Relaxed structures from a DFT study of the ligand transfer F* + SiHCl(CH3)2 → Cl* + SiHF(CH3)2, which hands Cl to a top Li atom (originally bonded to 5 F) on LiF(100)

They can include metastable forms and reference structures, such as a clean host or a free molecule. Learned potentials proposed many of the starting structures, and made any amorphous part.

A slab (C2ClF75H7Li75Si), relaxed in r2SCAN+rVV10 with the first 60 atoms held:
161
Lattice="11.5842 0 0 -5.4514 10.2214 0 0 0 27.5" pbc="T T F"
F 0 0 6
F 2.726 0.682 6
F 5.452 1.363 6
F 8.177 2.044 6
F -0.681 2.726 6
F 2.045 3.407 6
F 4.77 4.088 6
F 7.496 4.77 6
F -1.363 5.451 6
F 1.363 6.133 6
F 4.089 6.814 6
F 6.814 7.496 6
F -2.044 8.177 6
F 0.682 8.859 6
F 3.407 9.54 6
Li 7.155 0.34 6.057
Li 9.881 1.022 6.057
Li 1.022 1.703 6.057
Li 3.748 2.385 6.057
Li 6.473 3.066 6.057
Li 9.199 3.748 6.058
Li 0.341 4.429 6.057
Li 3.066 5.111 6.057
Li 5.792 5.792 6.057
Li -3.066 6.473 6.057
Li -0.341 7.155 6.058
Li 2.385 7.836 6.057
Li 5.111 8.518 6.057
Li -3.748 9.199 6.057
Li -1.022 9.881 6.058
Li 0 0 7.998
F 7.155 0.341 8.009
Li 2.725 0.681 7.998
F 9.881 1.022 8.008
Li 5.451 1.363 7.999
F 1.023 1.704 8.008
Li 8.177 2.044 7.998
F 3.748 2.385 8.009
Li -0.682 2.725 7.998
F 6.474 3.067 8.008
Li 2.044 3.407 7.998
F 9.2 3.748 8.008
Li 4.77 4.088 7.998
F 0.341 4.429 8.008
Li 7.495 4.77 7.998
F 3.067 5.111 8.009
Li -1.363 5.451 7.998
F 5.793 5.792 8.008
Li 1.363 6.133 7.998
F -3.066 6.474 8.008
Li 4.088 6.814 7.998
F -0.34 7.155 8.008
Li 6.814 7.495 7.998
F 2.385 7.837 8.009
Li -2.045 8.177 7.998
F 5.111 8.518 8.008
Li 0.681 8.858 7.998
F -3.747 9.199 8.008
Li 3.407 9.54 7.998
F -1.022 9.881 8.008
F 0.001 -0.001 9.993
Li 7.155 0.343 9.994
F 2.725 0.68 9.993
Li 9.879 1.022 9.994
F 5.452 1.364 9.995
Li 1.023 1.703 9.992
F 8.177 2.045 9.994
Li 3.749 2.385 9.993
F -0.681 2.726 9.992
Li 6.474 3.066 9.997
F 2.044 3.407 9.992
Li 9.199 3.747 9.992
F 4.771 4.088 9.993
Li 0.341 4.429 9.992
F 7.496 4.77 9.993
Li 3.067 5.11 9.993
F -1.362 5.452 9.992
Li 5.793 5.791 9.993
F 1.363 6.133 9.992
Li -3.066 6.473 9.992
F 4.089 6.815 9.992
Li -0.34 7.156 9.992
F 6.815 7.496 9.993
Li 2.385 7.837 9.992
F -2.044 8.177 9.992
Li 5.111 8.518 9.993
F 0.681 8.859 9.993
Li -3.748 9.199 9.992
F 3.407 9.54 9.993
Li -1.021 9.882 9.994
Li 0 0 11.989
F 7.154 0.339 11.979
Li 2.726 0.682 11.989
F 9.882 1.02 11.977
Li 5.455 1.369 11.996
F 1.023 1.702 11.977
Li 8.171 2.047 11.996
F 3.745 2.383 11.977
Li -0.681 2.724 11.988
F 6.474 3.067 11.986
Li 2.045 3.407 11.986
F 9.202 3.75 11.979
Li 4.773 4.084 11.99
F 0.341 4.43 11.977
Li 7.493 4.763 11.993
F 3.064 5.113 11.975
Li -1.36 5.45 11.984
F 5.793 5.795 11.976
Li 1.365 6.133 11.986
F -3.063 6.476 11.976
Li 4.087 6.814 11.987
F -0.34 7.156 11.977
Li 6.813 7.495 11.988
F 2.385 7.837 11.978
Li -2.043 8.181 11.984
F 5.111 8.517 11.979
Li 0.683 8.862 11.988
F -3.748 9.197 11.981
Li 3.406 9.542 11.989
F -1.024 9.879 11.979
Li 7.154 0.345 13.935
Li 9.879 1.023 13.928
Li 1.023 1.704 13.927
Li 3.749 2.388 13.93
Li 9.204 3.741 13.927
Li 0.342 4.428 13.926
Li 3.066 5.109 13.927
Li 5.779 5.781 13.919
Li -3.051 6.478 13.908
Li -0.334 7.159 13.921
Li 2.386 7.837 13.928
Li 5.107 8.518 13.928
Li -3.748 9.202 13.93
Li -1.021 9.885 13.93
F 2.723 0.681 13.991
F 5.445 1.357 13.987
F 8.182 2.038 13.978
F -0.676 2.723 13.982
Li 6.468 3.064 13.994
F 2.041 3.407 13.99
F 4.757 4.094 13.968
F 7.504 4.782 13.984
F -1.357 5.459 13.992
F 1.364 6.134 13.991
F 4.088 6.816 13.989
F 6.814 7.493 13.997
F -2.043 8.176 13.996
F 0.681 8.857 13.991
F 3.408 9.538 13.992
F 6.132 10.219 13.992
H 9.215 3.687 16.113
H 7.525 6.387 16.112
Cl 6.453 3.371 16.828
H -2.452 6.558 16.835
C 8.145 6.105 16.964
Si 8.306 4.264 17.131
H 7.693 6.533 17.861
C 8.898 3.773 18.821
H 8.979 2.69 18.913
H -1.702 4.205 19.014
H 8.213 4.131 19.591

A slab (C2ClF75H7Li75Si), relaxed in r2SCAN+rVV10 with the first 60 atoms held:
161
Lattice="11.5842 0 0 -5.4514 10.2214 0 0 0 27.5" pbc="T T F"
F 0 0 6
F 2.726 0.682 6
F 5.452 1.363 6
F 8.177 2.044 6
F -0.681 2.726 6
F 2.045 3.407 6
F 4.77 4.088 6
F 7.496 4.77 6
F -1.363 5.451 6
F 1.363 6.133 6
F 4.089 6.814 6
F 6.814 7.496 6
F -2.044 8.177 6
F 0.682 8.859 6
F 3.407 9.54 6
Li 7.155 0.34 6.057
Li 9.881 1.022 6.057
Li 1.022 1.703 6.057
Li 3.748 2.385 6.057
Li 6.473 3.066 6.057
Li 9.199 3.748 6.058
Li 0.341 4.429 6.057
Li 3.066 5.111 6.057
Li 5.792 5.792 6.057
Li -3.066 6.473 6.057
Li -0.341 7.155 6.058
Li 2.385 7.836 6.057
Li 5.111 8.518 6.057
Li -3.748 9.199 6.057
Li -1.022 9.881 6.058
Li 0 0 7.998
F 7.155 0.341 8.009
Li 2.725 0.681 7.998
F 9.881 1.022 8.008
Li 5.451 1.363 7.999
F 1.023 1.704 8.008
Li 8.177 2.044 7.998
F 3.748 2.385 8.009
Li -0.682 2.725 7.998
F 6.474 3.067 8.008
Li 2.044 3.407 7.998
F 9.2 3.748 8.008
Li 4.77 4.088 7.998
F 0.341 4.429 8.008
Li 7.495 4.77 7.998
F 3.067 5.111 8.009
Li -1.363 5.451 7.998
F 5.793 5.792 8.008
Li 1.363 6.133 7.998
F -3.066 6.474 8.008
Li 4.088 6.814 7.998
F -0.34 7.155 8.008
Li 6.814 7.495 7.998
F 2.385 7.837 8.009
Li -2.045 8.177 7.998
F 5.111 8.518 8.008
Li 0.681 8.858 7.998
F -3.747 9.199 8.008
Li 3.407 9.54 7.998
F -1.022 9.881 8.008
F 0.001 0.001 9.992
Li 7.154 0.342 9.992
F 2.727 0.682 9.994
Li 9.881 1.023 9.992
F 5.451 1.363 9.994
Li 1.024 1.704 9.993
F 8.178 2.044 9.994
Li 3.749 2.386 9.996
F -0.68 2.726 9.994
Li 6.473 3.067 9.995
F 2.045 3.407 9.995
Li 9.199 3.748 9.994
F 4.77 4.089 9.995
Li 0.341 4.429 9.994
F 7.496 4.77 9.994
Li 3.068 5.11 9.995
F -1.362 5.451 9.993
Li 5.792 5.791 9.996
F 1.363 6.132 9.994
Li -3.066 6.472 9.993
F 4.088 6.813 9.993
Li -0.341 7.155 9.994
F 6.815 7.495 9.992
Li 2.385 7.835 9.993
F -2.044 8.177 9.994
Li 5.111 8.517 9.99
F 0.681 8.859 9.994
Li -3.747 9.199 9.994
F 3.406 9.541 9.992
Li -1.023 9.881 9.994
Li 0.004 0.002 11.984
F 7.155 0.34 11.979
Li 2.727 0.681 11.991
F 9.881 1.021 11.979
Li 5.451 1.365 11.991
F 1.022 1.704 11.98
Li 8.176 2.046 11.989
F 3.748 2.385 11.982
Li -0.681 2.727 11.988
F 6.473 3.063 11.979
Li 2.047 3.409 11.991
F 9.203 3.745 11.977
Li 4.774 4.094 11.998
F 0.341 4.429 11.98
Li 7.491 4.772 11.994
F 3.065 5.11 11.982
Li -1.364 5.451 11.989
F 5.79 5.792 11.984
Li 1.363 6.132 11.99
F -3.063 6.474 11.976
Li 4.092 6.807 11.991
F -0.34 7.155 11.979
Li 6.815 7.488 11.985
F 2.384 7.837 11.976
Li -2.046 8.176 11.99
F 5.108 8.522 11.966
Li 0.68 8.858 11.988
F -3.747 9.203 11.978
Li 3.403 9.541 11.981
F -1.022 9.881 11.981
Li 7.153 0.342 13.929
Li 9.88 1.024 13.926
Li 1.024 1.704 13.928
Li 3.75 2.387 13.933
Li 6.475 3.071 13.934
Li 9.198 3.749 13.93
Li 0.342 4.43 13.93
Li 3.071 5.113 13.938
Li -3.071 6.468 13.934
Li -0.343 7.153 13.929
Li 2.382 7.833 13.923
Li 5.116 8.514 13.882
Li -3.746 9.197 13.935
Li -1.023 9.88 13.932
F 2.724 0.681 13.996
F 5.452 1.361 13.993
F 8.179 2.04 13.993
F -0.681 2.723 13.995
F 2.043 3.407 13.995
F 4.768 4.086 13.994
F 7.505 4.763 13.971
F -1.361 5.451 13.992
Li 5.796 5.794 13.995
F 1.362 6.133 13.992
F 4.083 6.827 13.987
F 6.808 7.506 13.958
F -2.044 8.175 13.991
F 0.682 8.858 13.993
F 3.409 9.538 13.991
F 6.13 10.22 13.997
H 4.531 8.78 16.155
H -3.924 8.398 16.365
Cl 6.185 5.968 16.839
C 5.04 8.948 17.104
H 5.266 10.014 17.178
Si 6.596 7.955 17.297
H 4.338 8.692 17.901
C 7.228 8.005 19.041
H -3.457 7.397 19.151
H -4.107 9.031 19.323
H 6.477 7.633 19.74

A slab (C2ClF75H7Li75Si), relaxed in r2SCAN+rVV10 with the first 60 atoms held:
161
Lattice="11.5842 0 0 -5.4514 10.2214 0 0 0 27.5" pbc="T T F"
F 0 0 6
F 2.726 0.682 6
F 5.452 1.363 6
F 8.177 2.044 6
F -0.681 2.726 6
F 2.045 3.407 6
F 4.77 4.088 6
F 7.496 4.77 6
F -1.363 5.451 6
F 1.363 6.133 6
F 4.089 6.814 6
F 6.814 7.496 6
F -2.044 8.177 6
F 0.682 8.859 6
F 3.407 9.54 6
Li 7.155 0.34 6.057
Li 9.881 1.022 6.057
Li 1.022 1.703 6.057
Li 3.748 2.385 6.057
Li 6.473 3.066 6.057
Li 9.199 3.748 6.058
Li 0.341 4.429 6.057
Li 3.066 5.111 6.057
Li 5.792 5.792 6.057
Li -3.066 6.473 6.057
Li -0.341 7.155 6.058
Li 2.385 7.836 6.057
Li 5.111 8.518 6.057
Li -3.748 9.199 6.057
Li -1.022 9.881 6.058
Li 0 0 7.998
F 7.155 0.341 8.009
Li 2.725 0.681 7.998
F 9.881 1.022 8.008
Li 5.451 1.363 7.999
F 1.023 1.704 8.008
Li 8.177 2.044 7.998
F 3.748 2.385 8.009
Li -0.682 2.725 7.998
F 6.474 3.067 8.008
Li 2.044 3.407 7.998
F 9.2 3.748 8.008
Li 4.77 4.088 7.998
F 0.341 4.429 8.008
Li 7.495 4.77 7.998
F 3.067 5.111 8.009
Li -1.363 5.451 7.998
F 5.793 5.792 8.008
Li 1.363 6.133 7.998
F -3.066 6.474 8.008
Li 4.088 6.814 7.998
F -0.34 7.155 8.008
Li 6.814 7.495 7.998
F 2.385 7.837 8.009
Li -2.045 8.177 7.998
F 5.111 8.518 8.008
Li 0.681 8.858 7.998
F -3.747 9.199 8.008
Li 3.407 9.54 7.998
F -1.022 9.881 8.008
F 0.001 0 9.994
Li 7.155 0.342 9.99
F 2.726 0.681 9.994
Li 9.881 1.023 9.993
F 5.451 1.363 9.993
Li 1.023 1.704 9.994
F 8.178 2.045 9.994
Li 3.748 2.386 9.993
F -0.681 2.726 9.994
Li 6.474 3.068 9.996
F 2.044 3.407 9.994
Li 9.199 3.748 9.994
F 4.771 4.089 9.994
Li 0.341 4.429 9.993
F 7.496 4.77 9.995
Li 3.068 5.11 9.994
F -1.363 5.451 9.995
Li 5.793 5.791 9.995
F 1.362 6.133 9.993
Li -3.067 6.472 9.995
F 4.089 6.815 9.993
Li -0.342 7.154 9.993
F 6.815 7.496 9.994
Li 2.385 7.835 9.991
F -2.044 8.177 9.994
Li 5.112 8.517 9.992
F 0.681 8.857 9.992
Li -3.747 9.199 9.994
F 3.409 9.539 9.992
Li -1.023 9.881 9.993
Li 0.003 0 11.987
F 7.157 0.337 11.967
Li 2.728 0.683 11.991
F 9.882 1.022 11.976
Li 5.45 1.371 11.985
F 1.022 1.704 11.98
Li 8.173 2.051 11.991
F 3.745 2.384 11.978
Li -0.681 2.727 11.99
F 6.476 3.066 11.984
Li 2.046 3.407 11.99
F 9.2 3.748 11.982
Li 4.775 4.086 11.994
F 0.341 4.43 11.98
Li 7.492 4.764 11.998
F 3.063 5.114 11.977
Li -1.365 5.45 11.992
F 5.793 5.795 11.979
Li 1.363 6.132 11.988
F -3.065 6.474 11.981
Li 4.09 6.812 11.989
F -0.34 7.155 11.981
Li 6.815 7.494 11.99
F 2.384 7.837 11.978
Li -2.045 8.177 11.99
F 5.112 8.519 11.978
Li 0.678 8.856 11.983
F -3.747 9.2 11.981
Li 3.411 9.539 11.981
F -1.022 9.878 11.978
Li 7.146 0.341 13.883
Li 9.886 1.025 13.919
Li 1.025 1.705 13.931
Li 3.754 2.39 13.937
Li 9.194 3.745 13.939
Li 0.34 4.429 13.93
Li 3.068 5.109 13.93
Li 5.791 5.789 13.933
Li -3.067 6.471 13.933
Li -0.342 7.153 13.928
Li 2.385 7.835 13.925
Li 5.113 8.517 13.928
Li -3.746 9.2 13.931
Li -1.023 9.882 13.936
F 0 0.001 13.993
F 2.727 0.683 13.995
F 5.458 1.353 13.964
F 8.182 2.03 13.99
F -0.682 2.725 13.993
Li 6.47 3.066 13.996
F 2.042 3.408 13.993
F 4.761 4.096 13.97
F 7.498 4.773 13.993
F -1.361 5.451 13.994
F 1.362 6.135 13.994
F 4.087 6.82 13.993
F 6.815 7.498 13.993
F -2.042 8.177 13.996
F 0.686 8.86 13.998
F 3.407 9.541 13.987
H 7.891 0.224 16.121
H 4.777 0.399 16.446
Cl 6.08 2.941 16.831
C 7.453 0.066 17.106
H 1.875 9.211 17.247
Si 5.832 0.938 17.336
H 8.174 0.424 17.844
C 5.263 0.874 19.102
H 4.32 1.406 19.232
H -0.338 10.059 19.413
H 6.003 1.325 19.766

A slab (ClF74Li75), relaxed in r2SCAN+rVV10 with the first 60 atoms held:
150
Lattice="11.5842 0 0 -5.4514 10.2214 0 0 0 27.5" pbc="T T F"
F 0 0 6
F 2.726 0.682 6
F 5.452 1.363 6
F 8.177 2.044 6
F -0.681 2.726 6
F 2.045 3.407 6
F 4.77 4.088 6
F 7.496 4.77 6
F -1.363 5.451 6
F 1.363 6.133 6
F 4.089 6.814 6
F 6.814 7.496 6
F -2.044 8.177 6
F 0.682 8.859 6
F 3.407 9.54 6
Li 7.155 0.34 6.057
Li 9.881 1.022 6.057
Li 1.022 1.703 6.057
Li 3.748 2.385 6.057
Li 6.473 3.066 6.057
Li 9.199 3.748 6.058
Li 0.341 4.429 6.057
Li 3.066 5.111 6.057
Li 5.792 5.792 6.057
Li -3.066 6.473 6.057
Li -0.341 7.155 6.058
Li 2.385 7.836 6.057
Li 5.111 8.518 6.057
Li -3.748 9.199 6.057
Li -1.022 9.881 6.058
Li 0 0 7.998
F 7.155 0.341 8.009
Li 2.725 0.681 7.998
F 9.881 1.022 8.008
Li 5.451 1.363 7.999
F 1.023 1.704 8.008
Li 8.177 2.044 7.998
F 3.748 2.385 8.009
Li -0.682 2.725 7.998
F 6.474 3.067 8.008
Li 2.044 3.407 7.998
F 9.2 3.748 8.008
Li 4.77 4.088 7.998
F 0.341 4.429 8.008
Li 7.495 4.77 7.998
F 3.067 5.111 8.009
Li -1.363 5.451 7.998
F 5.793 5.792 8.008
Li 1.363 6.133 7.998
F -3.066 6.474 8.008
Li 4.088 6.814 7.998
F -0.34 7.155 8.008
Li 6.814 7.495 7.998
F 2.385 7.837 8.009
Li -2.045 8.177 7.998
F 5.111 8.518 8.008
Li 0.681 8.858 7.998
F -3.747 9.199 8.008
Li 3.407 9.54 7.998
F -1.022 9.881 8.008
F 8.188 2.035 9.948
F 11.582 0 10.001
Li 7.136 0.336 9.977
F 2.724 0.679 10.001
Li 9.892 1.014 9.976
F 5.454 1.355 9.988
Li 1.031 1.705 9.996
Li 3.758 2.388 10.007
F -0.682 2.719 9.994
Li 6.449 3.085 9.977
F 2.04 3.404 10.002
Li 9.199 3.768 9.978
F 4.761 4.091 9.987
Li 0.348 4.427 9.997
F 7.504 4.769 9.984
Li 3.076 5.112 10.007
F -1.361 5.448 9.995
Li 5.795 5.788 10.01
F 1.36 6.136 9.997
Li -3.082 6.465 10.008
F 4.084 6.826 10
Li -0.344 7.156 9.988
F 6.814 7.5 10
Li 2.393 7.834 10.003
F -2.041 8.175 10
Li 5.11 8.507 10.004
F 0.686 8.864 10
Li -3.74 9.185 9.997
F 3.403 9.551 10.005
Li -1.022 9.893 10.007
Li 8.138 2.081 11.791
F 6.502 3.044 11.903
F 7.169 0.383 12.025
Li 2.747 0.677 11.994
F 9.848 1.042 12.009
F 1.006 1.694 11.996
F 3.749 2.372 11.989
Li -0.684 2.72 11.976
Li 2.059 3.413 11.999
F 9.209 3.704 11.982
Li 4.823 4.103 12.032
F 0.325 4.416 11.991
F 3.045 5.127 11.979
Li -1.363 5.474 11.965
F 5.789 5.796 11.964
Li 1.369 6.134 11.99
F -3.064 6.452 12.002
Li 4.112 6.795 12.021
F -0.34 7.155 11.969
Li 6.806 7.44 12.023
F 2.38 7.869 12
Li -2.053 8.163 12.004
F 5.101 8.545 12.006
Li 0.659 8.842 11.968
F -3.737 9.189 11.982
Li 3.397 9.556 11.997
F -1.003 9.886 12.003
Li -5.408 10.19 11.961
Li 5.481 1.432 12.056
Li 7.434 4.729 12.062
Li 7.002 0.168 13.932
Li 10.092 0.904 13.903
Li 1.081 1.691 13.946
Li 3.767 2.391 13.946
Li 9.342 3.934 13.897
F 4.661 4.097 13.917
Li 0.382 4.459 13.945
Li -0.354 7.151 13.941
F 2.749 0.682 13.99
F -0.822 2.674 14.024
F 1.988 3.387 13.988
F 7.628 4.593 13.961
Li 3.057 5.11 13.972
F -1.307 5.485 13.981
F 1.369 6.128 13.983
Li -3.111 6.45 14.004
F 4.049 6.904 14.005
F 6.809 7.49 13.995
Li 2.36 7.798 13.957
F -2.051 8.17 13.993
Li 5.141 8.506 13.953
F 0.658 8.806 13.994
Li -3.722 9.167 13.951
F 3.362 9.728 14.036
Li -1.053 9.874 13.963
F -5.394 10.192 13.989
F 5.531 1.354 14.076
Li 5.665 5.961 14.425
Li 6.209 3.594 14.77
Cl 5.97 5.034 16.519

A slab (C2ClF75H7Li75Si), relaxed in r2SCAN+rVV10 with the first 60 atoms held:
161
Lattice="11.5842 0 0 -5.4514 10.2214 0 0 0 27.5" pbc="T T F"
F 0 0 6
F 2.726 0.682 6
F 5.452 1.363 6
F 8.177 2.044 6
F -0.681 2.726 6
F 2.045 3.407 6
F 4.77 4.088 6
F 7.496 4.77 6
F -1.363 5.451 6
F 1.363 6.133 6
F 4.089 6.814 6
F 6.814 7.496 6
F -2.044 8.177 6
F 0.682 8.859 6
F 3.407 9.54 6
Li 7.155 0.34 6.057
Li 9.881 1.022 6.057
Li 1.022 1.703 6.057
Li 3.748 2.385 6.057
Li 6.473 3.066 6.057
Li 9.199 3.748 6.058
Li 0.341 4.429 6.057
Li 3.066 5.111 6.057
Li 5.792 5.792 6.057
Li -3.066 6.473 6.057
Li -0.341 7.155 6.058
Li 2.385 7.836 6.057
Li 5.111 8.518 6.057
Li -3.748 9.199 6.057
Li -1.022 9.881 6.058
Li 0 0 7.998
F 7.155 0.341 8.009
Li 2.725 0.681 7.998
F 9.881 1.022 8.008
Li 5.451 1.363 7.999
F 1.023 1.704 8.008
Li 8.177 2.044 7.998
F 3.748 2.385 8.009
Li -0.682 2.725 7.998
F 6.474 3.067 8.008
Li 2.044 3.407 7.998
F 9.2 3.748 8.008
Li 4.77 4.088 7.998
F 0.341 4.429 8.008
Li 7.495 4.77 7.998
F 3.067 5.111 8.009
Li -1.363 5.451 7.998
F 5.793 5.792 8.008
Li 1.363 6.133 7.998
F -3.066 6.474 8.008
Li 4.088 6.814 7.998
F -0.34 7.155 8.008
Li 6.814 7.495 7.998
F 2.385 7.837 8.009
Li -2.045 8.177 7.998
F 5.111 8.518 8.008
Li 0.681 8.858 7.998
F -3.747 9.199 8.008
Li 3.407 9.54 7.998
F -1.022 9.881 8.008
F 0 -0.001 9.993
Li 7.157 0.342 9.993
F 2.727 0.681 9.992
Li 9.88 1.023 9.994
F 5.452 1.363 9.993
Li 1.022 1.704 9.993
F 8.177 2.045 9.994
Li 3.748 2.385 9.991
F -0.682 2.726 9.994
Li 6.475 3.067 9.992
F 2.045 3.407 9.992
Li 9.2 3.748 9.996
F 4.77 4.089 9.992
Li 0.34 4.43 9.994
F 7.496 4.77 9.994
Li 3.066 5.111 9.992
F -1.363 5.452 9.994
Li 5.794 5.792 9.993
F 1.363 6.134 9.993
Li -3.066 6.473 9.994
F 4.089 6.815 9.993
Li -0.341 7.154 9.994
F 6.815 7.496 9.994
Li 2.385 7.837 9.993
F -2.045 8.176 9.993
Li 5.111 8.518 9.993
F 0.682 8.859 9.993
Li -3.748 9.199 9.993
F 3.407 9.54 9.993
Li -1.022 9.879 9.992
Li 0 0.002 11.989
F 7.154 0.342 11.98
Li 2.724 0.68 11.986
F 9.878 1.02 11.979
Li 5.451 1.36 11.983
F 1.026 1.7 11.974
Li 8.183 2.051 11.994
F 3.748 2.384 11.977
Li -0.685 2.728 11.993
F 6.471 3.066 11.976
Li 2.041 3.408 11.986
F 9.197 3.75 11.987
Li 4.768 4.091 11.983
F 0.344 4.431 11.976
Li 7.503 4.769 11.995
F 3.067 5.112 11.977
Li -1.364 5.447 11.995
F 5.792 5.792 11.977
Li 1.362 6.132 11.989
F -3.067 6.474 11.981
Li 4.087 6.816 11.987
F -0.339 7.157 11.978
Li 6.816 7.496 11.989
F 2.385 7.838 11.979
Li -2.045 8.174 11.989
F 5.111 8.518 11.978
Li 0.682 8.857 11.987
F -3.747 9.199 11.979
Li 3.408 9.542 11.988
F -1.022 9.88 11.977
Li 7.16 0.334 13.926
Li 9.886 1.027 13.936
Li 1.02 1.704 13.927
Li 3.74 2.387 13.922
Li 6.466 3.063 13.905
Li 0.34 4.426 13.933
Li 3.065 5.111 13.928
Li 5.789 5.798 13.921
Li -3.064 6.471 13.938
Li -0.34 7.152 13.93
Li 2.386 7.835 13.929
Li 5.111 8.521 13.929
Li -3.749 9.198 13.929
Li -1.026 9.876 13.922
F 2.726 0.682 13.991
F 5.447 1.357 13.993
F 8.166 2.05 13.993
F -0.669 2.716 13.96
F 2.047 3.407 13.988
Li 9.213 3.755 13.994
F 4.768 4.088 13.985
F 7.484 4.774 13.996
F -1.356 5.459 13.981
F 1.366 6.134 13.99
F 4.089 6.815 13.99
F 6.813 7.497 13.991
F -2.044 8.179 13.991
F 0.682 8.859 13.994
F 3.407 9.54 13.988
F -5.451 10.219 13.991
H 6.563 3.685 16.131
H 5.823 2.101 16.421
H 8.499 0.994 16.497
Cl 9.561 3.646 16.824
C 6.468 2.871 16.852
Si 8.144 2.194 17.292
H 5.973 3.279 17.735
C 8.299 1.818 19.103
H 9.296 1.451 19.35
H 7.575 1.052 19.389
H 8.104 2.71 19.702
